Computed values

A freestanding 0.65-nm-diameter nanowire oriented along the [100] direction of cubic CoSi (cobalt monosilicide) (space group P2_13) (wire stoichiometry Co7Si7, 14 atoms in the 1D unit cell) was studied in RPBE on rescaled r²SCAN geometries (remark: this method missed its lab check on elements' work functions; partly reconstructed from the ideal cut), where its work function equals 4.55 eV.

Within RPBE on rescaled r²SCAN geometries, a free-standing 2.23 nm thick (110) film of NiAl (space group Pm-3m) (11 atomic layers) (remark: this method missed its lab check on elements' work functions) is found to have a work function of 4.63 eV.

a pseudomorphic Pt overlayer on Pd(111) (θ = 1 ML) was studied in r²SCAN+rVV10 (remark: the slab's magnetism may be an artefact), where its work function equals 5.80 eV, its shortest distance from the first layer to substrate Pd equals 2.78 Å, its Bader charge per atom of the first layer equals -0.10 e, its magnitude of the top layer's Hirshfeld spin moment per atom equals 0.33 μB and its top layer's d-band centre relative to the Fermi level equals -2.30 eV.

Within r²SCAN+rVV10, a full inhibitor layer of 1,3-dimethylimidazol-2-ylidene (bound by IMe → C5H7N2* + ½ H2) on clean (111) surface of copper (surface cell area 1.48 nm², 3.4 molecules nm⁻²) is found to have a work function of 1.78 eV.

Within r2SCAN, an isolated 3 nm thick (010) slab of orthorhombic NiSi (nickel monosilicide) (space group Pnma) (18 ML thick) (remark: this method missed its lab check on elements' work functions) is found to have a work function of 4.84 eV.

Within PBEsol on rescaled r²SCAN geometries, an isolated 0.75 nm thick (101) slab of tetragonal Mo2N (dimolybdenum nitride) (space group I4_1/amd) (atomic layers: 12, termination: Mo on both faces, as-cut spacing to next Mo/N layer: 0.94 Å) (remark: this method missed its lab check on elements' work functions) is found to have a work function of 4.13 eV.

atomic O adlayer on Co/Si-terminated CoSi2(110) (simulation cell of 1.21 nm² in the surface plane) was studied in rev-vdW-DF2 (remark: the surface itself rearranges; lies above a mixture of thinner and denser layers in rev-vdW-DF2), where its work function (7.4 per nm²) equals 5.64 eV, its mean Bader charge per adsorbate (7.4 per nm²) equals -1.59 e, its work function (12.4 per nm²) equals 5.75 eV and its mean Bader charge per adsorbate (12.4 per nm²) equals -1.58 e.

An isolated 0.8 nm thick (0001) slab of hexagonal MoP (molybdenum monophosphide) (space group P-6m2) (5 atomic planes, top and bottom surfaces terminated by molybdenum) was studied in PBEsol on rescaled r²SCAN geometries (remark: this method missed its lab check on elements' work functions), where its work function equals 4.20 eV.